{"formula": "TaN(100) (cubic, clean, distorted)", "case": "C atom (bonded to 3 H and C; one of 6 alike) of intact adsorbed SiH2(NHtBu)2, adsorbate coverage of 0.65 per nm²", "xc": "r²SCAN ΔSCF on r²SCAN+rVV10 geometries", "remark": "not checked against measurements; the thin slab distorts; the surface is metastable, as it has a lower form; the slab is probably too thin, so it may be 0.4 eV off", "initial-state part of the C 1s shift (relative to C bonded to 3 H and C in gaseous SiH2(NHtBu)2, after adding the adsorbate-free surface's work function) [eV]": 1.02}